We ran PBEsol on a neutral vacancy on the Sc sublattice (site 1 of 2) in Sc4YN5 (C2/m) (30 atoms per supercell, pure elements as reference) and found that its formation energy is 9.5 eV.
When a neutral vacancy on the Ga sublattice (6-fold site) in AlGaO3 (R3m) (40 atoms per supercell, pure elements as reference) is calculated with PBEsol, the formation energy is 8.9 eV.
When neutral Fe on the Si site in D03 Fe3Si (32-atom host supercell, Fe-rich regime) is calculated with LDA, the formation energy is 0.2 eV.
We ran BLYP on a neutral vacancy on the Tl sublattice in TlI (Fm-3m) (32-atom host supercell, I-rich regime) (remark: doubtful: it includes the strain energy of another functional's geometry) and found that its formation energy is 0.1 eV.
We ran PW91 on a neutral Al interstitial in GaAl3B2N6 (Cm) (36-atom cell, from the pure elements) (remark: doubtful: it includes the strain energy of another functional's geometry) and found that its formation energy is 1.9 eV.
We ran PBEsol on neutral Hg on the Zn site (site 1 of 6) in ordered Hg0.25Zn0.75S (P3m1) (48 atoms per supercell, pure elements as reference) and found that its formation energy is 1.3 eV.
We ran rev-vdW-DF2 on the neutral S self-interstitial in WSSe (P3m1) (36 atoms per supercell, pure elements as reference) and found that its formation energy is 1.2 eV.
We ran PBE on a neutral vacancy on the N sublattice (site 3 of 8) in ordered Sn1.5Ge0.5SiN4 (Pm) (28 atoms per supercell, pure elements as reference) and found that its formation energy is 1.9 eV.